*CH3CH2C(O)CHCHCHCH → *CH3CH2C(O)CHCHCHC + *H over Ru(0001)
functional: RPBE//rev-vdW-DF2
remark: not checked against measurements
reaction energy (each species adsorbed separately): -0.32 eV